First-principles data

Zn3Sb2 (C2/m, #12) / PET-OMAD-S (machine-learned potential) / volume per atom: 24.3 Å³ per atom
TiSn2Te6 (R-3, #148), R3-type order, 33% pairs of dissimilar atoms / rev-vdW-DF2 / volume per atom: 30.2 Å³ per atom
LiHf3O6 (Cm) / PBEsol / volume per atom: 12.0 Å³ per atom
BeHgZn2S3Se (Cm) / PET-OMat-S (machine-learned potential) / volume per atom: 21.1 Å³ per atom